Simulation summary

Mg4Rh3Cu in I4/mmm, #139, (100) surface, 4.4 Å film by DFT (PBEsol) → surface energy per unit area 1.4 J/m²
SrNi4P2 in P4_2/mnm, #136, (001) surface, 3.5 Å film by PET-OMat-S (machine-learned potential) → surface energy per unit area 1.0 J/m²
LaCoAl in P2_1/c, #14, (001) surface, 10.1 Å film by SCAN+rVV10 (remark: doubtful: it includes the strain energy of another functional's geometry) → surface energy per unit area 1.5 J/m²
CsRbPdSe2 in Imm2, #44, (010) surface, 15.2 Å film by PET-OMAD-S (machine-learned potential) → surface energy per unit area 0.4 J/m²